Computed values

a (1 0 0)-oriented NiLaBN surface (space group P4/nmm, tetragonal) (film thickness 3.8 Å) was studied in MACE-MPA-0 (machine-learned potential), where its surface energy per unit area equals 1.21 J m-2.

a (1 0 0)-oriented D022 zirconium trialuminide surface (film thickness 4.0 Å) was studied in PET-OMAD-S (machine-learned potential), where its surface energy per unit area equals 1.72 J m-2.